Simulation summary

formula	space group	theory	result
Li1 Pt1 Tl1 Zr1	F-43m, no. 216	r2SCAN+rVV10	crystal density 11.88 g/cm^3; E_coh per atom 4.67 eV per atom
Cl6 N1 Na3	P-1, no. 2	r2SCAN	total magnetic moment per atom 0.0 μ_B/atom
Ce2 Ni2 Zn1	Immm, no. 71	r2SCAN	ΔEf -0.3 eV per atom
Lu3FeIr5	Imma	LDA	total magnetic moment per atom 0.0 μ_B/atom